{"compound": "LaCrSe3", "space_group": "Pnma", "system": "(010) surface, 5.9 Å film", "method": "PBEsol", "work function Φ [eV]": 4.79}
{"compound": "USbTe", "space_group": "P4/nmm", "system": "Zr on the U site, substituted fraction x = 1/8", "method": "HSE06", "total magnetic moment per cell [μ_B]": 20.47, "largest single-site spin moment (m_max) [μ_B]": 2.777}